Computed values

- ScHf5Zr3 (space group P6_3/mcm): r2SCAN first-neighbor distance r(Hf–Zr) 2.82 Å, NN Hf–Hf separation 3.12 Å, NN Sc–Sc separation 3.12 Å
- CaMnO3 (space group Cmcm): r²SCAN+U shifted to the HSE06 gap long-wavelength limit of the optical refractive index n∞ 2.37, high-frequency dielectric constant 5.61, index of refraction n for 589 nm light 2.51, long-wavelength birefringence 0.198, birefringence at a wavelength of 589 nm 0.286, Abbe's number 11
- Ag4Mo2O9 (space group P-1): HSE06 highest Ag on-site moment magnitude within atom-centered spheres 0.18 μ_B, highest O on-site moment magnitude within atom-centered spheres 0.11 μ_B
- Ba3CoRu2O9 (space group Cmcm), 99Ru Mössbauer effect: r2SCAN chemical isomer shift of Ru relative to ruthenium metal -0.01 mm/s, Ru quadrupole coupling constant 0.10 mm/s, Ru-site Vzz 1.25 ×10²¹ V/m², quadrupole asymmetry parameter for ruthenium 0.64